DFT results

H/Si(001)-(2×1) surface, neutral Bi atom on Si's site, 2.36 nm² supercell by RPBE//r2SCAN+rVV10 (remark: r2SCAN+rVV10 missed its lab check) → segregation energy from the ninth atomic layer to the second atomic layer (negative if favourable) -0.35 eV, segregation energy from the ninth atomic layer to the third atomic layer (between the dimer rows) (negative if favourable) -0.25 eV, segregation energy from the ninth atomic layer to the third atomic layer (under a dimer row) (negative if favourable) 0.06 eV, segregation energy from the ninth atomic layer to the fourth atomic layer (between the dimer rows) (negative if favourable) -0.20 eV, segregation energy from the ninth atomic layer to the fourth atomic layer (under a dimer row) (negative if favourable) 0.15 eV, segregation energy from the ninth atomic layer to the sixth atomic layer (negative if favourable) -0.01 eV
clean Si(001)-(2×1) surface with As as the topmost atomic layer, neutral C atom on Si's site, 2.36 nm² surface cell by ωB97M-V//r2SCAN+rVV10 (remark: r2SCAN+rVV10 missed its lab check) → segregation energy from the ninth to the second atomic layer, negative if favourable 0.84 eV, E(layer 3, between dimer rows) − E(layer 9) 0.71 eV, third-layer segregation energy under a dimer row, referenced to the ninth layer, negative if favourable -1 eV, energy change on moving the atom from the ninth to the fourth layer, between dimer rows 0.45 eV, segregation energy from the ninth to the fourth atomic layer (under a dimer row), negative if favourable -0.59 eV, energy change on moving the atom from the ninth to the sixth layer -0.03 eV
clean Si(001)-(2×1) surface with Sb as the topmost atomic layer, neutral Ge atom on Si's site, 2.36 nm² surface cell by RPBE//r2SCAN+rVV10 (remark: r2SCAN+rVV10 missed its lab check) → segregation energy from the ninth to the second atomic layer, negative if favourable -0.06 eV, E(layer 3, between dimer rows) − E(layer 9) -0.04 eV, energy change on moving the atom from the ninth to the fourth layer, between dimer rows -0.04 eV, segregation energy from the ninth to the fourth atomic layer (under a dimer row), negative if favourable 0.03 eV, energy change on moving the atom from the ninth to the sixth layer 0.00 eV
clean Si(001)-(2×1) surface with As as the topmost atomic layer, neutral As atom on Si's site, 2.36 nm² surface cell by r2SCAN+rVV10 (remark: this method missed its lab check) → segregation energy from the ninth to the second atomic layer, negative if favourable 0.12 eV, E(layer 3, between dimer rows) − E(layer 9) 0.14 eV, third-layer segregation energy under a dimer row, referenced to the ninth layer, negative if favourable -0.03 eV, energy change on moving the atom from the ninth to the fourth layer, between dimer rows 0.08 eV, segregation energy from the ninth to the fourth atomic layer (under a dimer row), negative if favourable 0.00 eV, energy change on moving the atom from the ninth to the sixth layer 0.00 eV